Computed values

Crystal; Space group; Functional; Result
C11H15N3O3; P-1; r2SCAN+rVV10 shifted to the HSE06 gap; "n_∞ 1.72; electronic contribution to the dielectric constant 2.94; real refractive index (589 nm) 1.76; long-wavelength birefringence 0.370; birefringence at a wavelength of 589 nm 0.439; Abbe number V_d 19"
CsRbPdSe2 (cesium rubidium palladium selenide); Imm2; r2SCAN+rVV10 shifted to the HSE06 gap; "n_∞ 2.38; electronic contribution to the dielectric constant 5.68; real refractive index (589 nm) 2.66; long-wavelength birefringence 0.672; birefringence at a wavelength of 589 nm 1.037; direct absorption edge (α = 1 μm⁻¹) 2.56 eV"
C12H16MgO8; P21/c; r2SCAN+rVV10 shifted to the HSE06 gap; "n_∞ 1.65; electronic contribution to the dielectric constant 2.73; real refractive index (589 nm) 1.68; long-wavelength birefringence 0.134; birefringence at a wavelength of 589 nm 0.148; Abbe number V_d 32"
NaBaPtH3; P63/mmc; r2SCAN shifted to the HSE06 gap; "n_∞ 2.44; electronic contribution to the dielectric constant 5.93; real refractive index (589 nm) 2.72; long-wavelength birefringence 0.123; birefringence at a wavelength of 589 nm 0.101; direct absorption edge (α = 1 μm⁻¹) 2.57 eV"